Calculations on NiFeB2 in P2/c with MS2 yield a density of states within about 0.4 eV of the Fermi level of 0.365 states/eV per atom, a spin polarisation near the Fermi level of -22.71 % and a largest spin moment on one atom of 0.638 μB.
Calculations on Zn4CuGaO6 in P2/m with DFT-PBEsol (remark: doubtful) yield a density of states within about 0.4 eV of the Fermi level of 0.098 states/eV per atom.
Calculations on Hf2SSe2Te in P3m1 (P3m1 order with 30% unlike pairs) with SCAN yield a density of states within about 0.4 eV of the Fermi level of 0.142 states/eV per atom.
Calculations on AlInMn4B4 in Cmmm (no spin) with DFT-PBEsol yield a density of states within about 0.4 eV of the Fermi level of 0.707 states/eV per atom and an energy relative to the ferromagnetic start of 0.65 meV per Mn atom.
With DFT-PBEsol, we obtain for Co4CaO8 in R-3m (+2% uniaxial strain along [0001], other dimensions held) (remark: doubtful) a density of states within about 0.4 eV of the Fermi level of 0.567 states/eV per atom.
Calculations on L10 PdFe (no spin) with SCAN yield a density of states within about 0.4 eV of the Fermi level of 1.956 states/eV per atom.
With WC, we obtain for face-centered cubic Co (no spin) a density of states within about 0.4 eV of the Fermi level of 2.118 states/eV per atom.
With DFT-PBEsol, we obtain for Sn3PbGe4Si4 in Cm (-1% uniaxial strain along [010]) a density of states within about 0.4 eV of the Fermi level of 0.071 states/eV per atom, an energy relative to the unstrained cell of 0.823 meV/atom and a uniaxial stress, positive in tension of -0.970 GPa.
Calculations on Ni5Pt3CoFe3 in Pmm2 with DFT-PBE yield a density of states within about 0.4 eV of the Fermi level of 0.801 states/eV per atom, a spin polarisation near the Fermi level of -51.23 % and a largest spin moment on one atom of 3.031 μB.
Calculations on Si2CGe in P3m1 (-1% biaxial strain in the (0001) plane) with GFN1-xTB (tight binding) yield a density of states within about 0.4 eV of the Fermi level of 0.125 states/eV per atom, an energy relative to the unstrained cell of 2.083 meV/atom and a mean in-plane stress, positive in tension of -2.089 GPa.
With revPBE, we obtain for Mo2VN3 in P-6m2 a density of states within about 0.4 eV of the Fermi level of 0.491 states/eV per atom.
With DFT-PBE, we obtain for Nb3Te4 in P6_3/m (-2% uniaxial strain along [1-100]) a density of states within about 0.4 eV of the Fermi level of 0.452 states/eV per atom, an energy relative to the unstrained cell of 2.188 meV/atom and a uniaxial stress, positive in tension of -1.336 GPa.
Calculations on Mn5Si3 in P6_3/mcm (+2% uniaxial strain along [11-20], other dimensions held) with DFT-r2SCAN yield a density of states within about 0.4 eV of the Fermi level of 0.967 states/eV per atom.
Calculations on Fe4InAuSe8 in F-43m with DFT-r2SCAN yield a density of states within about 0.4 eV of the Fermi level of 0.556 states/eV per atom, a spin polarisation near the Fermi level of -6.61 % and a largest spin moment on one atom of 2.089 μB.
With DFT-r2SCAN, we obtain for W2LiO4 in Fd-3m a density of states within about 0.4 eV of the Fermi level of 0.383 states/eV per atom.
With DFT-r2SCAN, we obtain for CoAl2 in P-3m1 (no spin) a density of states within about 0.4 eV of the Fermi level of 0.644 states/eV per atom and an energy relative to the ferromagnetic start of 100.5 meV per Co atom.